Simulation summary

HSE06 on r2SCAN geometries predicts that a Zn atom (with a share of the trapped electrons; neighbours O at 1.97, 2.07 and 2.14 Å; nearest metal In at 2.60 Å; 1.72 Å from the defect) at an O vacancy (charge 0; the missing O was bonded to 1 In and 2 Zn; nearest metals Zn at 1.7 Å, In at 1.8 Å, Zn at 2.4 Å, In at 3.5 Å and In at 3.5 Å) in amorphous indium zinc oxide with an atomic In:Zn ratio of 2:1 (remark: such values missed their lab check; a learned potential made the glass; includes a lasting rearrangement of the glass) has a ⁶⁷Zn NMR quadrupolar coupling parameter C_Q of 23.5 MHz and an EFG asymmetry parameter η of 0.72.
r2SCAN+rVV10 gives the etch step (*Si)2(*SiH)Si• + CF4(g) → (*Si)2(*SiH)SiF + CF3(g) (the dangling bond taking F from CF4) on silicon (100) surface in the 2×1 reconstruction with one hydrogen atom at each end of every dimer (1.18 nm² cell) a ZPE correction to Ea (adsorbed state → TS) of -0.07 eV, a ΔZPE (separated reactants → TS) of -0.06 eV, a ΔZPE_ads (before reaction) of 0.01 eV and a zero-point energy correction to the reaction energy from separated reactants to separated products of -0.06 eV.
harmonic transition-state theory on r2SCAN+rVV10//rev-vdW-DF2 predicts that the reaction H2* → 2 H* on Si-terminated IrSi(011) (axes b < a < c) precovered with 12.7 H per nm² (1.57 nm² cell) (remark: the same calculation in rev-vdW-DF2 missed its lab check on clean surfaces' barriers; DFT didn't follow the whole path) has a log10 k_fwd (s⁻¹) at 200 °C of 10.0, a log10 k_fwd (s⁻¹) at 300 °C of 10.2, a log10 k_fwd (s⁻¹) at 400 °C of 10.3, a log10 of the site-normalized backward rate constant in s⁻¹ at unit coverages, 300 °C of 8.1 and a log10 of the reactive sticking coefficient at 300 °C, neglecting site blocking by the layer of -1.3.
r2SCAN-D4//ωB97X-D3(BJ) gives the ligand-exchange pathway from AlH(CH3)Cl + AlH3 to AlH2Cl + AlH2(CH3) in the gas phase (remark: not checked against measurements) a ΔH_rxn at 298 K of 5.1 kJ mol⁻¹.
HSE06 ΔSCF on r2SCAN geometries gives a Zn atom (neighbours O at 1.91, 1.96, 2.03 and 2.05 Å; nearest metal Zn at 2.80 Å) in amorphous gallium zinc oxide with an atomic Ga:Zn ratio of 1:1 (defect-free, quenched sample 7) (remark: not checked against measurements; a learned potential made the glass) a Zn 2p core-level binding energy shift relative to the Zn average in the defect-free film of -0.06 eV.
r2SCAN+rVV10 on r2SCAN geometries predicts that an added Ag atom in a-TiO2 (charge +1, Fermi level at mid-gap, mean over cells' lowest sites) (remark: not checked against measurements; a learned potential made the glass) has an incorporation energy with respect to bulk Ag of -0.30 eV and a solution energy (atomic Ag reference) of -3.47 eV.
DLPNO-CCSD(T)/CBS//B3LYP-D4 plus ωB97M-V/SMD solvation gives the reaction of SiH3-H with aqueous H3O⁺ that breaks the Si-H bond by acid hydrolysis (3 further explicit waters, etchant at 1 mol/L, direct path with no adduct) (remark: this method missed its lab check; the change with temperature is unreliable; probably too high, as the hydronium must stay beside the bond) a log10 of the Eyring rate constant per bond (s⁻¹) at 80 °C and 1 M etchant of -8.9 and a log10 of the Eyring rate constant per bond (s⁻¹) at 160 °C and 1 M etchant of -6.3.
rev-vdW-DF2 gives the reaction 2 MoOCl4(g) + 2 SiH4(g) → MoSi2(s) + MoO2Cl2(g) + 3 Cl2(g) + 4 H2(g) (remark: this method missed its lab check, putting depositions too far uphill) an E_elec(products) − E_elec(reactants) of 4.44 eV, a reaction free energy ΔG(T = 200 °C, pi = 1 bar for each gas) of 2.08 eV, a reaction free energy ΔG(T = 300 °C, pi = 1 bar for each gas) of 1.63 eV and a reaction free energy ΔG(T = 400 °C, pi = 1 bar for each gas) of 1.18 eV.